formula & system & method & remark & ΔEa,app (covered − clean), with gas-phase reference states [eV] \\
\hline
H₂O* → OH* + H* on ethylbenzene-precovered Ru(0001) (1.3 molecules/nm²) & 1.59 nm² cell, PhEt: ethylbenzene & RPBE//rev-vdW-DF2 & the clean surface's cell may differ in width & -0.09 \\